Computed values

When beta-Si3N4 (+1% biaxial strain in the (0001) plane) is calculated with TM, the E_strain is 3.458 meV/atom and the mean biaxial stress (tension positive) is 5.555 GPa.
We ran LDA on ZrMo2N (zirconium molybdenum nitride) (P4/nmm) (on the lattice of ZrNb2N) and found that its calculated Eg is 0.00 eV.
When the Ru-Sn compound RuSn (P6_3/mmc) is calculated with optB88-vdW, the minimum optical phonon frequency ω_min at the Γ point (imaginary modes negative) is 108.0 cm⁻¹.
When Al3P2Sb (P3m1) (-0.8% uniaxial strain along [11-20]) is calculated with GGA-PBEsol, the volume is 23.1 Å³ per atom.
We ran WC on the Y-Au-In compound Y3Au2In (P4/mmm) (+1% biaxial strain in the (100) plane) and found that its mean density of states in a window of roughly ±0.2 eV centred on EF is 0.679 states/eV per atom, its E_strain is 1.566 meV/atom and its mean biaxial stress (tension positive) is 0.931 GPa.
We ran PET-OMat-S (machine-learned potential) on the Rh-Cu-Ti compound Rh2CuTi3 (Cmmm) and found that its volume is 14.8 Å³ per atom.
When the Ba-Zn-Ag compound BaZnAg3 (I4mm) is calculated with PET-OMat-S (machine-learned potential), the enthalpy of formation is -0.21 eV atom⁻¹.
We ran r²SCAN on the Sr-Ag compound SrAg5 (F-43m) and found that its minimum optical phonon frequency ω_min at the Γ point (imaginary modes negative) is 48.25 cm⁻¹.
We ran PET-MAD-S 1.6 (machine-learned potential) on CsKPdCl4 (cesium potassium palladium chloride) (Pmmm) (-3% biaxial strain in the (001) plane) and found that its volume is 31.8 Å³ per atom.
When the Hf-Ru-Co-Zn compound HfRuCoZn (F-43m) (on the lattice of HfRuCoAl) is calculated with PBEsol+SOC, the magnetic moment per atom is 0.00 μ_B/atom.
We ran MS0 on Ba2SrF6 (barium strontium fluoride) (Immm) and found that its calculated Eg is 7.38 eV.
We ran LAK on Ti2GeN (R-3m) and found that its mean density of states in a window of roughly ±0.2 eV centred on EF is 0.634 states/eV per atom and its average vF is 4.118 10⁵ m/s.